At the DFT (r2SCAN) level, hexagonal CsScS₂ (space group P6₃/mmc, #194) shows an average volume per atom of 26.0 Å3/atom.